{"compound": "gaseous SnH(OMe)2", "system": "name: hydridodimethoxotin", "method": "ωB97X-D3(BJ)", "central atom–ligand distance d(Sn–H) [angstrom]": 1.726, "central atom–ligand distance d(Sn–O) [angstrom]": 1.971, "min ∠H-Sn-O [degrees]": 104, "∠(H–Sn–O)_max [degrees]": 105, "O-Sn-O bond angle [degrees]": 106}
{"compound": "beta-Si3N4", "system": "oxygen replacing nitrogen neighboring a nitrogen-site vacancy (ON–VN), charge +1, spin 1/2, on the N site with 3 Si at a mean 1.73 Å and the N site with 3 Si at a mean 1.74 Å, about Cs symmetry, nucleus: Si with 2 N at 1.76 Å, with the most spin", "method": "PBEsol on HSE06 geometries", "remark": "this charge is never the stable one; the isotropic part lacks core polarization", "²⁹Si isotropic hyperfine coupling constant [MHz]": 16.6, "anisotropic ²⁹Si hyperfine constant b (A∥ = a + 2b) [MHz]": -29.6}
{"compound": "SiH2N(C(CH3)(NCH3))(CH3)/Ni(111)", "method": "rev-vdW-DF2", "largest Si-H bond length inside the adsorbate [angstrom]": 1.69}
{"compound": "wurtzite GaN with 16.7% In on the cation sublattice", "system": "(0001) monodomain film, in-plane biaxial strain -3%, a single quasi-random Ga40In8N48 configuration", "method": "DFT-r2SCAN", "remark": "the same calculation in r2SCAN+rVV10 missed its lab check", "d33,eff of a clamped film along the film normal [pm/V]": 1.17}
{"compound": "multilayer WSe2 with 4 layers arranged as AbA–BcB–CaC–AcA", "system": "stacking listed bottom to top, anions in uppercase", "method": "optB86b-vdW", "remark": "not checked against measurements", "site-averaged electrostatic potential difference φ_2 − φ_1 (layers indexed bottom to top) [mV]": -41.0, "site-averaged electrostatic potential difference φ_3 − φ_2 (layers indexed bottom to top) [mV]": -50.0, "site-averaged electrostatic potential difference φ_4 − φ_3 (layers indexed bottom to top) [mV]": -9.8}
{"compound": "hexagonal Ti5Si3", "space_group": "P6_3/mcm, hexagonal", "system": "gold replacing silicon (AuSi)", "method": "RPBE on r2SCAN geometries", "remark": "not checked against measurements", "E_sol(Au), μ_Au = E_bulk(Au), μ_Si = E_bulk(Si) [eV]": 1.55}
{"compound": "clean AlN(10-10)", "system": "surface N atom (bonded to 3 Al, and to Si of the adsorbate; 0.2 Å above the adsorbate-free surface's top heavy atom) beside reacted SiMe4 (split into C3H9Si (on Al and N) and CH3 (on Al)), coverage 1.08 × 10¹⁴ cm⁻²", "method": "r2SCAN on r2SCAN+rVV10 geometries", "remark": "other products may be lower", "atoms-in-molecules (AIM) charge on N in the ground state [e]": -2.39, "Bader atomic charge q(N) in the core-hole final state, hole charge counted [e]": -1.78}
{"compound": "CH3CH2CH2CH2* dissociation to CH3CH2CH2CH* + H* at the (110) surface of molybdenum", "method": "r2SCAN+rVV10//rev-vdW-DF2", "remark": "the same calculation in rev-vdW-DF2 missed its lab check", "forward barrier Ea,fwd, referenced to the adsorbed reactant [eV]": 0.65}
{"compound": "InGaZnO4 (amorphous, quench rate = 3 K/ps)", "system": "O atom (bonded to 2 In, 1 Ga and 1 Zn; to 2 In and 1 Zn without the defect; 2.82 Å from the defect) at an O vacancy holding two H (charge +2; as one H on metal and a hydroxyl; the missing O was bonded to 3 In and 1 Zn; nearest metals In at 2.1 Å, In at 2.1 Å, In at 2.6 Å, Zn at 2.7 Å and Ga at 3.2 Å)", "method": "DFT-r2SCAN", "remark": "not checked against measurements; a learned potential made the glass; without the cell's charged background, about 0.2 eV higher per unit of positive charge; with the core hole its sign may differ", "initial-state O 1s core-level binding energy shift relative to the O average in the defect-free film [eV]": 0.05, "defect-induced initial-state shift in the O 1s binding energy of the same atom [eV]": 0.08}
{"compound": "cubic diamond (C)", "system": "aluminum interstitial (Al_i), charge state +2, 1 unpaired electron, free-carrier scattering neglected, defect concentration 1 × 10²⁰ cm⁻³", "method": "PBEsol (partly with r2SCAN force constants) + T-matrix and Boltzmann transport", "remark": "the same calculation in r2SCAN missed its lab check on dopants that give free carriers; leaves out scattering by the defect's spin or reorientation; from a small supercell, whose images affect the defect strongly", "mode-averaged phonon-defect scattering rate at ν = 4 THz [ns⁻¹]": 1.2, "mode-averaged phonon-defect scattering rate at ν = 6 THz [ns⁻¹]": 9.1, "mode-averaged phonon-defect scattering rate at ν = 8 THz [ns⁻¹]": 95, "mode-averaged phonon-defect scattering rate at ν = 12 THz [ns⁻¹]": 230, "mode-averaged phonon-defect scattering rate at ν = 16 THz [ns⁻¹]": 190, "mode-averaged phonon-defect scattering rate at ν = 24 THz [ns⁻¹]": 190}
{"compound": "cubic Co2NiS4", "space_group": "Fd-3m, cubic", "system": "crystal structure from r2SCAN", "method": "DFT-r2SCAN", "ρ₀λ figure of merit in the constant-mean-free-path approximation [×10⁻¹⁶ Ω m²]": 22.2}
{"compound": "rhombohedral-stacked MoSe2 bilayer in the AbA BcB configuration", "system": "P⊥ = 2 GPa, sites bottom → top, anions uppercase", "method": "rev-vdW-DF2", "remark": "not checked against measurements", "valence band maximum with respect to the top-surface vacuum level [eV]": -5.220, "conduction band edge with respect to the vacuum level above the slab [eV]": -4.218}
{"compound": "amorphous Ga-Zn oxide (Ga:Zn = 1:1)", "system": "O atom (bonded to 2 Ga and 1 Zn; 2.62 Å from the defect) at an O vacancy holding one H (charge -1; as H on metal; the missing O was bonded to 2 Ga and 2 Zn; nearest metals Zn at 1.9 Å, Ga at 2.1 Å, Ga at 2.1 Å, Zn at 2.2 Å and Zn at 3.2 Å)", "method": "DFT-r2SCAN", "remark": "such values missed their lab check; a learned potential made the glass; metals trap two of the electrons, and in HSE06 such forms are almost never as stable as charge +1", "oxygen-17 quadrupolar coupling C_Q [MHz]": 5.89, "asymmetry parameter η of the electric field gradient tensor": 0.82}
{"compound": "isolated neutral Be–Tc diatomic system", "system": "spin treatment: unrestricted, state: lowest found", "method": "scalar-relativistic r2SCAN", "2M_S at R = 1.6 Å": 3}
{"compound": "gas-phase ion-pair formation e⁻ + Al(iPr) → Al⁺ + iPr⁻ + e⁻", "method": "PBE0-D3(BJ)//ωB97X-D3(BJ)", "remark": "not checked against measurements", "thermochemical threshold Eth(0 K) [eV]": 8.91}
{"compound": "cubic Al", "space_group": "Fm-3m, cubic", "system": "diffusion of interstitial fluorine, path: the lowest for long-range travel", "method": "DFT-r2SCAN", "remark": "the same calculation in PBEsol missed its lab check", "migration volume (positive if pressure raises the barrier) [Å3]": 4.3, "strain derivative of the migration barrier for biaxial strain in the (111) plane (tensile positive), minimum over orientations [meV/%]": -35, "strain derivative of the migration barrier for biaxial strain in the (111) plane (tensile positive), maximum over orientations [meV/%]": -23, "smallest signed change in migration barrier per unit tensile strain over all orientations, uniaxial stress along [100] [meV/%]": -14, "largest (most positive) strain coefficient of the migration energy among orientations, under uniaxial tension along [100] [meV/%]": -6}